DFT results

Crystal & Space group & Case & Functional & Vacuum work function [eV] \\
\hline
Cu2MnTi3S8(01-12) surface & R-3m & MnTiS4-terminated, with Cu beneath & DFT-r2SCAN & 5.5 \\
CaBi2(110) surface & Cmcm & Ca-terminated, with Bi beneath & r²SCAN+rVV10 & 2.9 \\
Pu2C3-type yttrium sesquicarbide(211) surface & - & Y-terminated, with C and C beneath & DFT-r2SCAN & 2.7 \\
PuRh2(110) surface & Fd-3m & PuRh-terminated, with Rh beneath & DFT-r2SCAN & 3.2 \\
Ti4C3N & R-3m & (01-12) surface, ending in half a plane of C over 2 Ti & DFT-r2SCAN & 4.5 \\
BaRh2Si9(021) surface & C2/c & terminated by Ba (out of BaRh), with Si, Rh (out of BaRh) and Si beneath & DFT-r2SCAN & 2.9 \\
C15 ScAl2 & Fd-3m & (110) surface, ending in ScAl over Al & DFT-r2SCAN & 3.5 \\
Nb9PdAs7(11-20) surface & P-6 & Nb-terminated, with 3 As, Nb, 2 Nb and Nb2As3 beneath & DFT-r2SCAN & 4.2 \\